First-principles data

We ran r2SCANh on CuAg₁₆Ca₇Se₁₆ (space group Cm) and found that its net magnetization is 0.00 Bohr magnetons per atom.
We ran band alignment (HSE06, as a correction to r2SCAN+rVV10) on the (100) stannous selenide surface (space group Pnma) and found that its height of the HSE06 conduction band edge above the water reduction level at pH 7 is 0.42 eV, its depth of the valence band edge below the water oxidation level at pH 7 with the HSE06 hybrid functional is -0.89 eV and its HSE06 limiting driving force for water splitting at pH 7 on the most stable surface is -0.89 eV.
We ran the study of adsorption in HSE06 (starting from r2SCAN's structures) on the (111) AgCu₄Sm surface (space group F4̄3m) and found that its S adsorption energy (HSE06) is -2.751 eV.
When TaTlSe₃ (space group Pnma) is calculated with HSE06+D3, the computed minimum direct energy gap is 0.42 eV, the computed band gap with SOC is 0.41 eV, the ρ is 8.50 g/cm3 and the formation energy with respect to competing phases is 9 meV per atom.
We ran r2SCAN meta-GGA on Al₂Pd₅U (space group I4/mmm) (remark: the magnetic order is undecided) and found that its maximum magnetic moment on an individual atom is 2.31 Bohr magnetons, its Js is 0.23 T, its magnitude of the spin polarisation P at the Fermi energy is 66 % and its energy of the lowest non-ferromagnetic order relative to the ferromagnetic state is 0.0 meV per magnetic atom.
When the (211) zincblende magnesium telluride surface is calculated with r2SCAN meta-GGA, the γ_surf is 0.54 J m-2.
When CZSiS (space group Pc) is calculated with r2SCAN meta-GGA, the ρ is 4.04 g/cm3, the formation energy with respect to competing phases is -17 meV per atom and the atomization energy per atom is 3.90 eV atom⁻¹. When Cu2ZnSiS4 (orthorhombic wurtz-stannite, Pmn21) is measured, the density is 3.97 g/cm³ (calculated from X-ray cell).
We ran r2SCAN meta-GGA on Th₂Y (space group P6̄m2) and found that its net magnetization is 0.00 Bohr magnetons per atom.
When silver diphosphide (space group P2₁/c) is calculated with r2SCAN meta-GGA, the net magnetization is 0.00 Bohr magnetons per atom.
When terbium trialuminide (space group R3̄m) is calculated with r2SCAN meta-GGA, the Fermi velocity (RMS average) is 6.58 10⁵ m/s, the ωp,a is 4.16 eV, the ωp,b is 4.16 eV and the c-axis plasma energy ħω_p is 4.30 eV.
When TlAsO2 (space group Cc) is calculated with r2SCAN meta-GGA, the VB1–VB2 splitting at the VBM is 0.57 eV.
We ran DD-r2SCANH with spin-orbit coupling on cadmium tin diphosphide chalcopyrite and found that its energy by which the lowest direct gap exceeds the band gap with the DD-r2SCANH functional is 0.00 eV.
When the (012) PtNi₃Si₄ surface (space group P2₁/m) (no spin) is calculated with r2SCAN meta-GGA, the γ_surf is 1.56 J m-2.
We ran r2SCAN, against HSE06's band edges on Zn-site Ag in Be₃ZnSe₄ (space group P4̄3m) and found that its acceptor ionization energy is 1.10 eV and its depth of the defect's deepest level from the nearer band edge is 1.10 eV.
When a neutral Nb vacancy in ScNbGe (space group P4/nmm) is calculated with r2SCAN meta-GGA, the vacancy-induced change in total magnetic moment is -2.53 Bohr magnetons.
We ran r2SCAN+rVV10 on Ag₃KTe₂ (space group C2/m) and found that its computed minimum direct energy gap is 0.62 eV.
When Bi₁₃Ba₆Se₂₆ (space group Pm) is calculated with r2SCAN+rVV10, the ΔEf is -0.97 eV atom⁻¹.
We ran r2SCAN+U on Ga₂Mn₃O₈ (space group C2/m) and found that its average volume per atom is 10.9 A^3/atom.
When Ag-site Pd in CdAg₂SiS₄ (space group I4̄2m) is calculated with r2SCAN, against HSE06's band edges, the position of the defect's donor level below E_CBM is 1.51 eV, the depth of the defect's deepest level from the nearer band edge is 0.60 eV, the acceptor ionization energy is 1.50 eV, the classical capture barrier is 0.92 eV and the peak position of the acceptor luminescence band is 1.14 eV.
When Al₂MgGeN₄ (space group I4̄2m) is calculated with r2SCAN meta-GGA, the ρ is 3.89 g/cm3, the formation energy with respect to competing phases is 38 meV per atom and the atomization energy per atom is 5.14 eV atom⁻¹.
We ran HSE06, as a correction to r2SCAN+rVV10 on the (0001) ReSc₆O₁₂ surface (space group R3̄) and found that its ionization potential from the HSE06 hybrid functional is 5.42 eV and its E_vac − E_CBM (HSE06, most stable face) is 3.67 eV.
When the (10-14) surface of La2SnAs (space group R-3m) is calculated with r2SCAN meta-GGA, the non-dissociative H₂ adsorption energy with the r2SCAN functional is -0.11 eV.
When Pt6CuGa (space group Fm-3m) is calculated with r2SCAN meta-GGA, the B0 is 242 GPa.
We ran r2SCAN meta-GGA on the (0001) Zr₄O surface (space group R3̄) and found that its γ_surf is 1.81 J m-2.